Computed values

Task: estimate the PBEsol ΔSCF on r²SCAN+rVV10 geometries result for a C atom (in C2F3; bonded to 2 F and C, and to Si of the surface) of reacted hexafluorobutadiene (split into C2F3 (on N and Si), C2F2 (on N and Si) and F (on Si)) on beta-Si3N4 (0001) (clean surface) (adsorbed at an areal density of 0.67/nm²) (remark: its lab check passed, but had no case like this; the surface is metastable, as it has a lower form; other products may be lower; less sure, as electrons probably drifted into a level that the hole pulls down).
Answer: C 1s binding energy (referenced to the vacuum level of the adsorbate-free surface, calibrated to one measured line) 294.48 eV